Computed values

1. scandium silicide (Sc5Si4) in Pnma, (010)-oriented surface: PBEsol work function 4.8 eV
2. palladium aluminum antimonide (Pd4AlSb) in Pnma, (100)-oriented surface: r²SCAN work function 4.4 eV
3. SrPd2In5 intermetallic in Immm, (100)-oriented surface: r²SCAN work function 4.0 eV
4. gold silicide (AuSi) in Pnma, (010)-oriented surface: r²SCAN work function 4.8 eV
5. A15 AuNb3, (221)-oriented surface: r2SCAN+rVV10 work function 4.0 eV
6. Ho5Tl2Ga in I4/mcm, (101) surface: r²SCAN work function 3.2 eV
7. PSSc2 in R-3m, (10-14)-oriented surface: r²SCAN work function 3.2 eV
8. samarium rhodium germanide (Sm3Rh2Ge3) in Cmcm, (041)-oriented surface: r²SCAN work function 3.0 eV
9. Fe8Ga intermetallic in R-3, (11-26)-oriented surface: r²SCAN work function 4.1 eV
10. LaScAu intermetallic in P4/nmm, (103)-oriented surface: r2SCAN+rVV10 work function 3.0 eV
11. LaSnBi intermetallic in Cmcm, (130)-oriented surface: r2SCAN+rVV10 work function 3.8 eV
12. vanadium boride (V5B6) in Cmmm, (131)-oriented surface: r2SCAN+rVV10 work function 4.7 eV
13. tin telluride (Sn5Te6) in C2/m, (10-1)-oriented surface: r²SCAN work function 4.7 eV
14. Ta2WSn intermetallic in P42/mmc, (212)-oriented surface: r²SCAN work function 4.2 eV
15. MgNiAl4 intermetallic in Pmma, (211)-oriented surface, treated as non-magnetic: r²SCAN work function 4.2 eV
16. titanium rhodium arsenide (TiRhAs) in Pnma, (210)-oriented surface: r²SCAN work function 4.4 eV
17. TiV2Mo intermetallic in Immm, (010)-oriented surface: r²SCAN work function 4.6 eV
18. FeCo4Ni4 intermetallic in I4/mmm, (110)-oriented surface: r²SCAN work function 4.5 eV
19. Li2BaPt3 in P6/mmm, (20-21) surface: r²SCAN work function 3.0 eV
20. Ca8Y intermetallic in I4/mmm, (411)-oriented surface: r²SCAN work function 2.9 eV
21. Zr2Nb3Re intermetallic in R-3m, (11-23)-oriented surface: r²SCAN work function 3.7 eV
22. Zr2Al3 in Cmmm, (111) surface: r²SCAN work function 4.0 eV
23. rubidium platinum germanide (RbPt5Ge2) in P4/mmm, (001)-oriented surface: PBEsol work function 1.3 eV
24. hafnium niobium boride (HfNbB3) in Cmcm, (151)-oriented surface: r²SCAN work function 3.9 eV
25. Mg4NiRh in P6222, (10-15) surface, no spin: r2SCAN+rVV10 work function 3.9 eV
26. Tc5Si3 in I4/mcm, (100) surface: r²SCAN work function 4.5 eV
27. ZrMoMn intermetallic in Imma, (031)-oriented surface: r²SCAN work function 3.8 eV
28. YAl2 in I41/amd, (114) surface: r²SCAN work function 4.0 eV
29. Ti5Ru6Al in Immm, (123) surface: r²SCAN work function 4.6 eV
30. NdIr2 intermetallic in Fd-3m, (111)-oriented surface: r²SCAN work function 2.9 eV
31. PrNi2Bi2 intermetallic in P4/nmm, (110)-oriented surface, treated as non-magnetic: r²SCAN work function 3.7 eV
32. niobium selenide (Nb5Se4) in I4/m, (110)-oriented surface: r²SCAN work function 3.7 eV